- amorphous indium gallium oxide with an atomic In:Ga ratio of 2:1, mean spectrum of 64 random O atoms, defect-free, 1 eV broadening, energy scale calibrated to ZnO's measured peak: r2SCAN with a full core hole (remark: not checked against measurements; a learned potential made the glass) maximum cross-section σ_max of the 1st of 2 O K-edge absorption peaks 0.95 Mb, O K-edge XAS intensity at the top of peak 2 of 2 (as a cross section) 0.74 Mb
- bare TiSi₂ (001) substrate (C54 phase), surface Ti atom (bonded to 8 Si, and to S of the adsorbate; level with the adsorbate-free surface's top heavy atom) beside intact adsorbed COS, coverage 0.64 per nm²: PBEsol ΔSCF on r2SCAN+rVV10 geometries (remark: its lab check passed, but had no case like this; the thin slab distorts; the surface is metastable, as it has a lower form; partly dissociated, with a bond stretched by over 18%) binding energy offset of the titanium 2p3/2 photoemission peak from the substrate's own peak 0.46 eV
- 4H-carborundum, pair made of antisite C on the Si sublattice and Ti on the Si site (C(Si)–Ti(Si)), 4H polytype, charge 0, on the Si site with 4 C at 1.88 to 1.89 Å: r2SCAN Bader atomic charge at a single Si site (distance to defect centre: 2.6 Å) 2.69 e, Bader atomic charge at a single C site (distance to defect centre: 3.0 Å) -2.00 e, Bader charge on a single C atom at 3.4 Å from the defect centre, the lower of 2 distinct values there -2.71 e, C QTAIM charge (single atom, 3.4 Å from the defect centre, higher-valued of 2 site types there) -2.53 e, average net Bader charge of 4 silicon atoms at a distance of 4.0 Å from the defect centre 2.71 e, Bader atomic charge at a single Si site (distance to defect centre: 4.5 Å) 2.72 e
- beta-Ga2O3 [C2/m], C on O's site next to a vacancy of O, on the O site with 3 Ga neighbours at a mean 1.91 Å and the O site with 4 Ga neighbours at a mean 2.01 Å, net spin 0 μB at charge 0 and 1 μB at charge -1: DD-r2SCAN (remark: one charge is never the lowest (negative U); such values missed their lab check) relaxation energy in charge state 0, from the equilibrium geometry of charge state -1 1.81 eV